DFT results

When In2SbAs (space group I-42d) is calculated with PET-MAD-S 1.6 (machine-learned potential), the formation energy is -0.04 eV/atom.
We ran PBEsol on the (11-20) surface of Bi2TeSe (space group R-3m) (4.7 Å film) and found that its calculated smallest direct gap is 0.294 eV.
We ran PBEsol on N substituting for S (site 5 of 7) in Mo4S7Se (space group P3m1) (3.57% N) and found that its calculated gap between filled and empty levels is 0.000 eV.
When a neutral N vacancy (V_N) (site 1 of 4) in ordered In0.25Al0.75N (space group No. 8) (calculated in a cell of 32 atoms) is calculated with PBE (remark: doubtful: the moment doesn't fit the electron count, so bands are partly filled on this k-mesh), the calculated widest gap near the Fermi level is 2.170 eV and the calculated gap between filled and empty levels is 0.000 eV.